DFT results

We ran rev-vdW-DF2 on CO adsorbed on TiN(111), with a full layer of NH in the places of the next N (coverage 1.08 per nm², intact) (remark: an idealized termination; a bond of the surface opens) and found that its d_min(C_ads-N_surf) is 1.22 Å.

We ran RPBE on CO on a distorted clean cubic TaN(100) surface (intact molecule, surface coverage 0.65 nm^-2) (remark: the thin slab distorts; the surface is metastable, as it has a lower form; at best metastable, as a reacted form is lower in r2SCAN+rVV10; a bond of the surface opens) and found that its d_min(C_ads-N_surf) is 1.20 Å.

When CHCHC adsorbed on Hf/N-terminated HfN(100) is calculated with rev-vdW-DF2 (remark: the program warned about an electronic state), the d_min(C–N), adsorbate C to surface N is 1.48 Å, the d_min(C–Hf), adsorbate C to surface Hf is 2.18 Å, the longest C–C bond in the adsorbed species is 1.45 Å and the d_C–H of the adsorbed species is 1.10 Å.